Calculated properties

We ran HSE06+D3 on As2O3 in R3m (uniaxial strain ε = -3% along [1-100]) (remark: doubtful: two programs disagree under rVV10) and found that its c is 11.47 Å.
When YNiIn in P-62m (+1% biaxial strain in the (10-10) plane) is calculated with DFT (r2SCAN), the c is 3.804 Å, the density is 7.183 g/cc, the average nearest-neighbor distance ⟨d_NN⟩ is 2.790 Å, the shortest center-to-vertex distance in the Y coordination polyhedron is 2.924 Å, the longest Y–neighbour distance in the first coordination sphere is 3.292 Å and the perpendicular strain ε_⊥ along the (10-10) normal is -1.048 %. When unstrained YNiIn (Fe2P type, P-62m) is measured, a = 7.486, c = 3.784 Å.
When Ti2NiAl2 in R3m is calculated with DFT (PBEsol) (remark: doubtful), the c is 32.34 Å.
When ordered Sc0.6In0.2Al0.2N in R3m (under biaxial strain of -1.5% in the (10-10) plane) is calculated with DFT (r2SCAN), the c is 37.79 Å, the density is 5.309 g/cc, the average nearest-neighbor distance ⟨d_NN⟩ is 2.182 Å, the shortest center-to-vertex distance in the In coordination polyhedron is 2.265 Å, the longest In–neighbour distance in the first coordination sphere is 2.297 Å and the perpendicular strain ε_⊥ along the (10-10) normal is 0.925 %.